According to PET-OMAD-S (machine-learned potential), Ge₃S₂Se (P-3m1, #164) has a softest optical mode frequency at q = 0 (negative if unstable) of -86.19 cm-1. According to Stillinger-Weber (force field), Hg₇S₆Se (Imm2, #44) has a softest optical mode frequency at q = 0 (negative if unstable) of 32.74 cm-1. At the PET-OMat-S (machine-learned potential) level, PbSiGe2 (P-4m2) shows a softest optical mode frequency at q = 0 (negative if unstable) of 50.33 cm-1. According to DFT-PBEsol, ordered BaZr₀.₅Ti₀.₅O₃ (I4/mmm, #139) (same cell size and shape as Pb₂ZrTiO₆) has a softest optical mode frequency at q = 0 (negative if unstable) of -79.05 cm-1, a relative permittivity εr (electronic contribution, averaged over directions) of 5.672, a mean long-wavelength refractive index of 2.382 and a birefringence (ne − no) of -0.025. At the DFT-PBEsol level, ordered MgSe₀.₅Te₀.₅ (R3m, #160) shows a softest optical mode frequency at q = 0 (negative if unstable) of 43.90 cm-1. According to DFT-PBE, bismuth scandium oxide (BiScO₃) (R-3c, #167) has a softest optical mode frequency at q = 0 (negative if unstable) of -141.9 cm-1. At the SevenNet-l3i5 (machine-learned potential) level, LaYTi₂O₆ (Pm, #6) (remark: doubtful: it relaxed to a cell whose proportions differ from the given one's by over 8%) shows a softest optical mode frequency at q = 0 (negative if unstable) of -120.7 cm-1. According to PET-OMat-S (machine-learned potential), TiTaCSi (R3m, #160) has a softest optical mode frequency at q = 0 (negative if unstable) of 151.7 cm-1. According to DFT-r2SCAN, GaAl₂Sb₃ (I-4m2, #119) has a softest optical mode frequency at q = 0 (negative if unstable) of 63.08 cm-1. According to DFT (LDA), GaAl₂P₃ (P3m1, #156) (-2.4% equibiaxial strain in (0001)) has a softest optical mode frequency at q = 0 (negative if unstable) of 79.32 cm-1 and a relative permittivity εr (electronic contribution, averaged over directions) of 9.013. According to LAK, rocksalt caesium iodide (-1.5% equibiaxial strain in (001)) has a softest optical mode frequency at q = 0 (negative if unstable) of 66.70 cm-1. At the DFT-PBEsol level, BeTe₃ (P-42₁m, #113) shows a softest optical mode frequency at q = 0 (negative if unstable) of 29.93 cm-1. At the DFT-PBEsol level, zincblende gallium(III) antimonide (+1% equibiaxial strain in (001)) shows a softest optical mode frequency at q = 0 (negative if unstable) of 216.8 cm-1. According to r2SCAN+rVV10, Pb₂Bi₂Se₅ (P-3m1, #164) has a softest optical mode frequency at q = 0 (negative if unstable) of 24.37 cm-1. At the PET-OMat-S (machine-learned potential) level, silver chromium disulfide (AgCrS₂) (R3m, #160) (+2% equibiaxial strain in (0001)) shows a softest optical mode frequency at q = 0 (negative if unstable) of 26.08 cm-1. At the r2SCAN+rVV10 level, boron monoarsenide (BAs) (P6₃/mmc, #194) ((0001) biaxial strain, ε∥ = +3%, ε⊥ = 0) shows a softest optical mode frequency at q = 0 (negative if unstable) of 27.09 cm-1.